First-principles data

Task: estimate the HSE12s result for Pd5Zn2Si (100) [Pbam, orthorhombic] (10.7 Å film).
Answer: density of states within about 0.2 eV of the Fermi energy 0.228 states/eV per atom

Q: What does DFT (PBEsol) give for InAl4AsSbP3 [Cm]?
A: The mean atomic volume is 23 Å^3/atom.

Task: estimate the r²SCAN+rVV10 result for BaGa2Ge2 (10-11) [P-3m1, trigonal] (10.0 Å film).
Answer: density of states within about 0.2 eV of the Fermi energy 0.104 states/eV per atom

Q: What does DFT (PBEsol) give for WRuNi2 [P4/mmm, tetragonal]?
A: The bulk modulus B is 293 GPa.

Task: estimate the PET-OMat-S (machine-learned potential) result for a neutral Ti-site vacancy in TiPdNiAl [F-43m, cubic] (32-atom cell, from the pure elements).
Answer: ΔE_f 1.3 eV

Q: What does HISS+SOC give for the (11-20) surface of MgBeZnTe3 [P3m1] (4.2 Å film) (remark: doubtful: it includes the strain energy of another functional's geometry)?
A: The surface formation energy is 0.2 J/m2.

Task: estimate the DFT (PBEsol) result for Sn6Ge2TeSe7 [I4/mmm, tetragonal] (remark: doubtful: the cell and its end members may not have kept one structure).
Answer: formation energy referenced to the P4/mmm phases of Sn3GeTe4 and Sn3GeSe4 -1.464 meV per atom

Q: What does OFR2 give for Ir substituting for Pt in Y5Pt2Ag [Fmmm] (1 in 8) (remark: doubtful: it includes the strain energy of another functional's geometry)?
A: The substitution energy E_sub is 0.5 eV.

Task: estimate the DFT (PBEsol) result for NbMo5 (010) [C2/m, monoclinic] (6.7 Å film).
Answer: surface formation energy 3.2 J/m2

Q: What does DFT (PBEsol) give for Lu substituting for Y in Y2IrPdC [P4/mmm] (1 in 12)?
A: The substitution energy E_sub is 0.0 eV.

Task: estimate the HSE06 hybrid DFT result for a neutral N interstitial defect in MgSc2Zn [P4mm, tetragonal] (32-atom cell).
Answer: density of states within about 0.4 eV of the Fermi energy 0.607 states/eV per atom

Q: What does r²SCAN+D3(BJ) give for Ag2Ga2SSe3 (100) [C2, monoclinic] (16.3 Å film)?
A: The valence band maximum below the vacuum level is 6.4 eV.

Task: estimate the DFT-LDA result for a neutral As-on-Sb antisite defect (site 4 of 4) in InGa4AsSb4 [R3m, rhombohedral] (30-atom cell, from the pure elements) (remark: doubtful: it includes the strain energy of another functional's geometry).
Answer: ΔE_f -0.1 eV

Task: estimate the MACE-MPA-0 (machine-learned potential) result for HfZr4Zn5 [P4/mmm, tetragonal].
Answer: bulk modulus B 106 GPa

Task: estimate the r²SCAN+SOC result for a neutral Sc-on-Hf antisite defect in Sc3HfCu2 [P4/mmm, tetragonal] (24-atom cell).
Answer: density of states within about 0.4 eV of the Fermi energy 0.930 states/eV per atom

Task: estimate the DFT-LDA result for a neutral Ge-on-Mo antisite in MoGeO4 [I41md] (24-atom cell).
Answer: density of states within about 0.4 eV of the Fermi energy 0.447 states/eV per atom, total magnetic moment per cell 0.000 μB and largest single-site spin moment (m_max) 0.000 μB